Relaxed structures from a DFT study of the etch step CH3F(g) → CH3 (on 1 S) + F (on 1 Zn) (CH3F breaking its C-F bond) on bare zinc-blende ZnS(110)

They can include metastable forms and reference structures, such as a clean host or a free molecule. Learned potentials proposed many of the starting structures, and made any amorphous part.

A slab (CFH3S30Zn30), relaxed in r2SCAN+rVV10 with the first 24 atoms held:
65
Lattice="11.3905 0 0 0 10.7391 0 0 0 25" pbc="T T F"
S 1.898 3.935 6
S 5.695 3.935 6.001
S 9.492 3.935 6
S 1.898 9.304 6
S 5.695 9.304 6.001
S 9.492 9.304 6
Zn 0 5.002 6.551
Zn 3.797 5.002 6.551
Zn 7.594 5.002 6.551
Zn 0 10.372 6.551
Zn 3.797 10.372 6.551
Zn 7.594 10.372 6.551
S 0 1.351 8.039
S 3.797 1.351 8.039
S 7.594 1.351 8.039
Zn 1.899 2.705 7.959
Zn 5.695 2.704 7.959
Zn 9.492 2.705 7.959
S 0 6.721 8.039
S 3.797 6.72 8.039
S 7.594 6.72 8.039
Zn 1.899 8.074 7.959
Zn 5.695 8.073 7.959
Zn 9.492 8.074 7.959
S 1.897 4.002 9.934
S 5.697 4.004 9.932
S 9.492 4.003 9.934
Zn 0 5.367 9.93
Zn 3.796 5.365 9.93
Zn 7.594 5.368 9.931
S 1.897 9.371 9.93
S 5.696 9.373 9.932
S 9.493 9.375 9.932
Zn 0.002 10.738 9.933
Zn 3.795 10.733 9.934
Zn 7.592 10.737 9.931
S 0.003 1.348 11.831
S 3.795 1.343 11.814
S 7.593 1.351 11.829
S 0.003 6.723 11.82
S 3.798 6.72 11.822
S 7.59 6.729 11.82
Zn 1.907 2.696 11.907
Zn 5.683 2.694 11.896
Zn 9.495 2.7 11.904
Zn 1.907 8.082 11.906
Zn 5.684 8.085 11.908
Zn 9.495 8.071 11.9
Zn 0.002 5.005 13.301
Zn 3.789 5.001 13.302
Zn 7.599 5.008 13.295
Zn 0.012 10.363 13.315
Zn 7.597 10.359 13.299
Zn 3.792 10.466 13.436
S 1.895 3.937 13.866
S 5.698 3.943 13.853
S 9.491 3.939 13.862
S 1.902 9.293 13.863
S 5.697 9.309 13.864
S 9.496 9.301 13.862
F 3.735 1.163 15.127
H 5.544 1.679 15.884
C 4.628 1.203 16.227
H 4.797 0.18 16.553
H 4.142 1.797 16.997

A slab (CFH3S30Zn30), relaxed in r2SCAN+rVV10 with the first 24 atoms held:
65
Lattice="11.3905 0 0 0 10.7391 0 0 0 25" pbc="T T F"
S 1.898 3.935 6
S 5.695 3.935 6.001
S 9.492 3.935 6
S 1.898 9.304 6
S 5.695 9.304 6.001
S 9.492 9.304 6
Zn 0 5.002 6.551
Zn 3.797 5.002 6.551
Zn 7.594 5.002 6.551
Zn 0 10.372 6.551
Zn 3.797 10.372 6.551
Zn 7.594 10.372 6.551
S 0 1.351 8.039
S 3.797 1.351 8.039
S 7.594 1.351 8.039
Zn 1.899 2.705 7.959
Zn 5.695 2.704 7.959
Zn 9.492 2.705 7.959
S 0 6.721 8.039
S 3.797 6.72 8.039
S 7.594 6.72 8.039
Zn 1.899 8.074 7.959
Zn 5.695 8.073 7.959
Zn 9.492 8.074 7.959
S 1.897 4.001 9.934
S 5.696 4.004 9.932
S 9.492 4.002 9.934
Zn 0 5.367 9.93
Zn 3.795 5.364 9.929
Zn 7.595 5.367 9.93
S 1.898 9.372 9.93
S 5.696 9.373 9.93
S 9.493 9.375 9.932
Zn 0.002 10.738 9.933
Zn 3.795 10.734 9.936
Zn 7.593 10.737 9.932
S 0.002 1.349 11.831
S 3.796 1.342 11.82
S 7.592 1.351 11.829
S 0.004 6.723 11.82
S 3.797 6.721 11.82
S 7.59 6.729 11.818
Zn 1.907 2.696 11.907
Zn 5.683 2.694 11.896
Zn 9.495 2.699 11.905
Zn 1.906 8.084 11.907
Zn 5.684 8.084 11.906
Zn 9.496 8.071 11.9
Zn 0.003 5.005 13.301
Zn 3.788 5.003 13.301
Zn 7.6 5.009 13.294
Zn 0.011 10.363 13.314
Zn 7.598 10.357 13.298
Zn 3.793 10.467 13.445
S 1.896 3.936 13.866
S 5.698 3.947 13.851
S 9.492 3.94 13.861
S 1.902 9.294 13.864
S 5.699 9.305 13.863
S 9.497 9.301 13.861
F 3.771 1.121 15.174
H 5.654 1.625 15.737
C 4.764 1.188 16.183
H 4.942 0.175 16.537
H 4.367 1.827 16.967
